DFT results

At the HSE06 level, N_O point defect close to the interface of amorphous HfO2 on amorphous InGa3Zn2O8 (1.9 Å into the amorphous HfO2 from interface 1, at a site bonded to 3 Hf + 1 Zn) (remark: one site in one model; a metastable level; this method missed its lab check) shows a (0/-1) charge transition level above the VBM of amorphous InGa3Zn2O8 of 2.12 eV, a (0/-1) charge transition level below the CBM of amorphous InGa3Zn2O8 of 0.74 eV, a (0/-1) charge transition level above the VBM of amorphous HfO2 of 1.57 eV and a (0/-1) charge transition level below the CBM of amorphous HfO2 of 3.99 eV.